We ran r²SCAN+rVV10 on rescaled r²SCAN geometries on the V_Nb–H complex in hexagonal niobium diboride in P6/mmm, #191 (remark: not checked against measurements; the real crystal is probably full of vacancies, unlike this ideal one) and found that its log₁₀ c_v for 50% H trapping at 100 °C (c_v in vacancies per host atom) is -16.2, its log₁₀ c_v for 50% H trapping at 400 °C (c_v in vacancies per host atom) is -9.4 and its log₁₀ c_v for 50% H trapping at 800 °C (c_v in vacancies per host atom) is -6.4.